Simulation summary

Calculations on tetragonal Sr2TiSnO6 (space group #123) with LDA yield a calculated energy band gap of 2.84 eV.
Calculations on monoclinic InAlO3 (space group #8) with HSE06@PBE yield a calculated energy band gap of 3.61 eV.